Calculated properties

MoSe2(0001) on an InVO4(010) substrate | r2SCAN+rVV10 with HSE06 band edges | valence band step from the substrate to the film: 4.00 eV | conduction band step from the substrate to the film: 0.753 eV
Ca2V2O7(101) on an In2O3(100) substrate | r2SCAN+rVV10 | shortest interfacial contact distance: 1.75 angstrom
PrAlO3(10-11) on a rhombohedral Al2O3(01-12) substrate, coincidence cell 2 | r2SCAN+rVV10 | W_sep: 1.85 J/m2 | shortest interfacial contact distance: 1.83 angstrom | interface dipole (ID): -2.07 eV
MgSe2(100) on a PbTe(100) substrate | r2SCAN+rVV10 with HSE06 band edges | valence band step from the substrate to the film: -0.873 eV | conduction band step from the substrate to the film: 1.41 eV
Hf(0001)/BaS(100) interface, coincidence cell 2 | r2SCAN+rVV10 with HSE06 band edges (remark: this method failed a lab check: a barrier's change between two metals on one substrate) | Schottky barrier to the conduction band: 0.0141 eV | Schottky barrier to the valence band: 3.05 eV
Ge/Si0.46875Ge0.40625Sn0.125 on Ge(001) | HSE06 + SOC | conduction band step from the first layer to the second layer: -0.122 eV | valence band step from the second layer to the first layer: 0.196 eV | calculated energy gap of the first layer: 0.716 eV | calculated energy gap of the second layer: 0.790 eV
P-62m TaN(10-11) on Pnma TiSi(110), fit 2 | r2SCAN+rVV10 | W_sep: 2.81 J/m2 | shortest interfacial contact distance: 1.82 angstrom | V_CPD: -0.0273 eV
CoSi/AlAs(110) stack | r²SCAN | areal energy density of the interface: 1.81 J/m2
SrMgAg2 (space group P63/mmc) | r²SCAN | density: 5.21 g/cm3 | signed distance to the hull of all other phases (positive above): 17 meV per atom | cohesive energy: 2.54 eV atom⁻¹ | total density of states (TDOS) at E_F: 0.45 per eV per atom
MgAl2O4(111) on a Sr3V2O8(0001) substrate | r2SCAN+rVV10 | W_sep: 2.73 J/m2 | shortest interfacial contact distance: 1.85 angstrom | interface dipole (ID): 0.876 eV
Pm-3m HoRh(110) on Im-3m W(110) | r2SCAN+rVV10 | W_sep: 3.70 J/m2 | shortest interfacial contact distance: 2.51 angstrom | V_CPD: -1.16 eV
HfSe3(101) on a hexagonal Si3N4(10-10) substrate | r2SCAN+rVV10 | W_sep: 0.711 J/m2 | shortest interfacial contact distance: 2.30 angstrom | interface dipole (ID): -0.789 eV